Calculated properties

r2SCAN+rVV10 predicts that an isolated Ru adatom on Cu(111) with 25% Mg in the top layer (remark: functionals disagree on its spin; the added element's arrangement is assumed) has a dTS(ad–Cu), shortest, lowest-barrier hop of 2.28 Å, a Δz from the clean surface's topmost atom, at the saddle point of the hop with the lowest activation energy of 1.27 Å, a Bader charge at the transition state for the most favourable hop of -0.59 e and an absolute Hirshfeld spin moment of the adatom at the saddle point of the easiest hop of 2.05 μB.